DFT results

Q: What does PBEsol give for As1 O8 V1 Y2 in I$\bar{4}$m2?
A: The bulk modulus is 137 GPa.

Q: What does PBEsol give for Mo1 P4 Ta1 V2 in Pmm2?
A: The bulk modulus is 205 GPa.

Task: estimate the PBEsol result for ordered Sc$_{1.5}$Ga$_{0.5}$YN$_{3}$ in P$\bar{6}$m2.
Answer: bulk modulus 152 GPa

Q: What does PBEsol give for Al2 Ca1 Zn2 in P4/mmm?
A: The bulk modulus is 68 GPa.

Q: What does Stillinger-Weber (force field) give for ordered Hg$_{0.2}$Zn$_{0.8}$Se$_{0.2}$Te$_{0.8}$ in R3m?
A: The bulk modulus is 54 GPa.

Task: estimate the PET-OMAD-S (machine-learned potential) result for Ir1 Nb6 Rh1 in Pm$\bar{3}$.
Answer: bulk modulus 194 GPa

Q: What does PBEsol give for Al1 Au1 S2 in P2/c?
A: The bulk modulus is 85 GPa.

Q: What does r2SCAN give for Al4 Co5 Sn1 in P4/mmm?
A: The bulk modulus is 190 GPa.

Task: estimate the PBEsol result for Al2 As2 Ga1 P1 in P3m1.
Answer: bulk modulus 76 GPa

Task: estimate the PBEsol result for Mg1 Nb1 Ti1 in Imm2.
Answer: bulk modulus 100 GPa

Q: What does Stillinger-Weber (force field) give for Hg4STeSe2 in Cm?
A: The bulk modulus is 52 GPa.

Q: What does PBEsol give for YAgSeS in Cm?
A: The bulk modulus is 53 GPa.

Q: What does PBEsol give for Cl6 Pd1 Ra1 in R$\bar{3}$m?
A: The bulk modulus is 24 GPa.

Task: estimate the PET-MAD-S 1.6+D3(BJ) (machine-learned potential) result for LaLu2F3At6 in Cm.
Answer: bulk modulus 29 GPa

Q: What does PBEsol give for Ca1 Mg1 O6 Pt2 in R3?
A: The bulk modulus is 179 GPa.

Task: estimate the rVV10 result for Pd1 S3 Si1 in C2/m.
Answer: bulk modulus 30 GPa